DFT results

The band of the antisymmetric C-H stretch of CH3 bonded to N (the higher in wavenumber of 2 such; 2 modes per cell) at the reacting site after the step O-H* + Hf(NEtMe)4 → O-Hf(NEtMe)3* + HNEtMe on Si(100)-(2×1):H,OH (one of each per dimer, OH at the same end of every dimer in a row) (1.2 nm² per periodic cell) was studied in rev-vdW-DF2 (remark: the product may have lower forms), where its intensity-weighted mean harmonic frequency equals 2973 cm⁻¹.
The band of the bend of OH bonded to Ru and Si (one mode per cell) at the reacting site after the step O-H* + RuCp2 → O-Ru(C5H5)* + CpH on (101) surface of α-cristobalite SiO2 with 4.9 Q³ silanols/nm² (1.6 nm² per periodic cell) was studied in r2SCAN+rVV10 (remark: such values missed their lab check in r2SCAN+rVV10; the product may have lower forms), where its band position (harmonic approximation) equals 973 cm⁻¹.